Computed values

r2SCAN gives ZnSnGe2O6 in C2/c, no. 15 a heat of formation of -1.61 eV per atom.

HSE06 predicts that Au2Al in Cmc21 (remark: doubtful: it includes the strain energy of another functional's geometry) has a heat of formation of -0.32 eV per atom. In the lab, Au2Al (γ) shows a formation enthalpy of -104.7 kJ/mol.

PBEsol gives the titanium cobalt selenide Ti6CoSe2 in P-62m, no. 189 a heat of formation of -0.75 eV per atom.

PET-OMat-S (machine-learned potential) predicts that BaLa2Co intermetallic in R-3m, no. 166 has a heat of formation of -0.05 eV per atom.

r2SCAN predicts that Ta3CSe3 in R-3, no. 148 (remark: doubtful: it includes the strain energy of another functional's geometry) has a heat of formation of -0.80 eV per atom.

PBEsol gives the niobium tungsten molybdenum carbide Nb2WMoC4 in P3m1, no. 156 a heat of formation of -0.22 eV per atom.

LDA gives Sr2IrAuIn4 intermetallic in Amm2, no. 38 (remark: doubtful: it includes the strain energy of another functional's geometry) a heat of formation of -0.52 eV per atom.

r²SCAN+rVV10 predicts that Sn3GeO4 in P1, no. 1 has a heat of formation of -1.40 eV per atom.

revTPSS gives BaCaMg4Bi4 in Cmmm (remark: doubtful: it includes the strain energy of another functional's geometry) a heat of formation of -0.56 eV per atom.

r2SCAN gives CuThAsO in P4/nmm, no. 129 a heat of formation of -2.14 eV per atom.

PET-OMat-S (machine-learned potential) gives Zr6TeSe5 in P-62m a heat of formation of -1.20 eV per atom.

SevenNet-0 (machine-learned potential) predicts that MgCa2Te2S in Immm, no. 71 has a heat of formation of -1.50 eV per atom.